Computed values

According to DFT-PBEsol, NiMo2Nb (R-3m) has a V/N of 14.9 Å3/atom. According to hybrid DFT (HSE06), RhLiSe2 (P-3m1) (at p = 8 GPa) has a V/N of 16.0 Å3/atom.